DFT results

Calculations on a farringtonite Mg3(PO4)2(110) slab (space group P2_1/c, monoclinic) with r²SCAN yield a surface energy of 0.8 J/m2. With r²SCAN, we obtain for a Ca2Ni6In(001) slab (space group I4_1/amd, tetragonal) (different surface termination) a surface energy of 1.3 J/m2. Calculations on the (100) surface of RaSeS (space group C2/m) with r2SCAN+rVV10 yield a surface energy of 0.4 J/m2. Calculations on the (331) surface of Zr2ReCu (space group Fm-3m) with r2SCAN+rVV10 yield a surface energy of 2.3 J/m2. With r2SCAN+rVV10, we obtain for a La3Ac2Ni6Si6(001) slab (space group I4/mmm, tetragonal) (treated as non-magnetic) a surface energy of 0.5 J/m2. With GGA-PBE, we obtain for a Sr2Pt2Zn(001) slab (space group Immm, orthorhombic) a surface energy of 0.6 J/m2. With r²SCAN, we obtain for the (001) surface of LaRhGe (space group P4/nmm) a surface energy of 0.4 J/m2. Calculations on the (100) surface of U3Si (space group Pm-3m) with GGA-PBE yield a surface energy of 2.0 J/m2.